Crystal, Space group, System, Theory, Remark, Result
BiLuH2O2S2, No. 6, constrained to the YLuH2O2S2 lattice, r²SCAN, doubtful, orientationally averaged effective hole mass (harmonic average) 0.280 m₀
C2H18HgN2O12S2, No. 2, at a pressure of 1 GPa, r2SCAN+D3(BJ), doubtful, orientationally averaged effective hole mass (harmonic average) 3.449 m₀
C8H26Al2N4, No. 2, -, LDA, -, orientationally averaged effective hole mass (harmonic average) 2.829 m₀
Rh3CoSb4S4, No. 146, constrained to the CoRh3As4S4 lattice, TASK, -, orientationally averaged effective hole mass (harmonic average) 0.365 m₀
ordered PbS0.4Se0.2Te0.4, No. 107, "(110) biaxial strain, ε = +2.4%", GGA-PBEsol, doubtful, orientationally averaged effective hole mass (harmonic average) 0.312 m₀
SnPb3Te4, No. 12, "(001) biaxial strain, ε = -1%", r²SCAN, -, orientationally averaged effective hole mass (harmonic average) 0.097 m₀; energy relative to the unstrained structure 1.914 meV per atom; mean biaxial stress (tension positive) -0.895 GPa
InY3S6, No. 36, uniaxial [100] strain of -2.25%, LAK, -, orientationally averaged effective hole mass (harmonic average) 0.659 m₀
1T-Lu2CCl2, -, -, rVV10, doubtful, orientationally averaged effective hole mass (harmonic average) 0.940 m₀
NbBiO4, No. 15, -, TM, -, orientationally averaged effective hole mass (harmonic average) 0.730 m₀
HfAg2SeO6, No. 225, constrained to the Ag2HfTeO6 lattice, mBJ, doubtful, orientationally averaged effective hole mass (harmonic average) 2.876 m₀
PbMg2Cl6, No. 162, "(0001) biaxial strain, ε = -1.5%", GGA-PBEsol, doubtful, orientationally averaged effective hole mass (harmonic average) 1.379 m₀
WO3, Pbcn, -1% biaxial strain in the (001) plane, HSE, doubtful, orientationally averaged effective hole mass (harmonic average) 1.696 m₀
ordered Au2Cd0.5Hg0.5Br4, No. 38, -, optB88-vdW, doubtful: it relaxed to a cell whose proportions differ from the given one's by over 8%, orientationally averaged effective hole mass (harmonic average) 1.740 m₀
GaAlN2, Pca21, -, LDA, -, orientationally averaged effective hole mass (harmonic average) 0.626 m₀
Si2H7NS, No. 9, "(001) in-plane biaxial strain of +1.5%, no out-of-plane cell relaxation", rVV10, doubtful, orientationally averaged effective hole mass (harmonic average) 1.984 m₀
C12H6N2O2S2, No. 14, at a pressure of 4 GPa, rVV10, doubtful, orientationally averaged effective hole mass (harmonic average) 7.127 m₀
coesite (SiO2), -, "(010) biaxial strain, ε = +1.6%", GGA-PBEsol, -, orientationally averaged effective hole mass (harmonic average) 4.178 m₀; energy relative to the unstrained structure 3.750 meV per atom; mean biaxial stress (tension positive) 3.576 GPa
MnCa2S3, No. 12, -, r²SCAN, doubtful, orientationally averaged effective hole mass (harmonic average) 1.032 m₀
Sc3GaAl4N8, Cm, -, r2SCAN+rVV10, doubtful, orientationally averaged effective hole mass (harmonic average) 3.705 m₀
AlBNP, No. 12, -, LDA, -, orientationally averaged effective hole mass (harmonic average) 0.632 m₀
MgCd2Zn3S6, P3m1, P3m1 order with 21% unlike pairs, GGA-PBEsol, -, orientationally averaged effective hole mass (harmonic average) 0.569 m₀; energy relative to the P3m1 ordering with 14% unlike pairs 0.735 meV per atom
beta-Zn2V2O7, C2/m, -, r²SCAN, doubtful, orientationally averaged effective hole mass (harmonic average) 2.388 m₀
ZnMg2O3, No. 139, "(100) biaxial strain, ε = +0.5%", mBJ, doubtful, orientationally averaged effective hole mass (harmonic average) 0.992 m₀
Be2Cd3Se4Te, No. 160, -, r2SCAN+rVV10, -, orientationally averaged effective hole mass (harmonic average) 0.352 m₀
NbCa3N3, No. 63, -, TASK, doubtful, orientationally averaged effective hole mass (harmonic average) 0.539 m₀
CsBrF2, R-3m, -, HLE17, doubtful, orientationally averaged effective hole mass (harmonic average) 5.405 m₀
ZrGeO4, No. 88, "(001) biaxial strain, ε = -0.5%", GGA-PBEsol, doubtful, orientationally averaged effective hole mass (harmonic average) 1.447 m₀
Nb4AgCu3O12, No. 1, at a pressure of 7.5 GPa, r²SCAN, -, orientationally averaged effective hole mass (harmonic average) 2.465 m₀
ScY3O6, No. 146, -, GGA-PBEsol, doubtful, orientationally averaged effective hole mass (harmonic average) 2.617 m₀
IrLiS2, No. 164, -, TM, -, orientationally averaged effective hole mass (harmonic average) 0.760 m₀
SnBa2O2Te2, No. 11, -, r²SCAN, doubtful, orientationally averaged effective hole mass (harmonic average) 1.492 m₀
ScCuBe2Te4, No. 121, -, TASK, -, orientationally averaged effective hole mass (harmonic average) 0.811 m₀